First-principles data

At the r2SCAN molecular dynamics level, one impact of a neutral 50 eV Ar atom on fluorinated monoclinic HfO2(-111), with 18.3 F per nm², after adding 6.1 HF per nm² (incidence ⊥ surface, H 1.12 Å off the incident axis at depth 2.2 Å, O 0.58 Å off it at depth 2.9 Å, slab T = 0 K, depth from the top host atom (+ below, − above)) (remark: the total energy wasn't well conserved; one trajectory, not a mean) shows a potential energy change at 26 fs of 1.00 eV, a potential energy change at 30.2 fs of 4.95 eV, a potential energy change at 44.6 fs of 16.33 eV, a potential energy change at 51.6 fs of 18.30 eV, a potential energy change at 109.9 fs of 27.91 eV and a potential energy change at 220.5 fs of 19.20 eV.
According to HSE, Al on Si's site next to Sn on Si's site in alpha-quartz SiO2 (P3221) (charge +1, spin 1, about C1 symmetry, nucleus: O with 1 Al at 1.81 Å and 1 Sn at 2.05 Å, with the most spin) (remark: HSE06, which gave the structure, may spread the hole too far) has a l = 1 component of the spin population in the atom's PAW sphere of 0.700 electrons.